Computed values

At the PBE level, yttrium cobalt arsenide (YCo2As2) in I4/mmm shows a volume of 15.9 Å3/atom. According to r2SCAN, calcium ferrate(IV) (CaFeO3) in R3 has a formation enthalpy of -2.17 eV atom⁻¹. At the PBE+U level, actinium magnesium vanadium oxide (Ac2MgVO6) in Pmna shows a volume of 12.8 Å3/atom. At the r2SCAN+U level, Cs2NiCrCl6 in C2/m shows a D_calc of 3.50 g/cm^3 and an energy relative to competing phases of 23 meV atom⁻¹.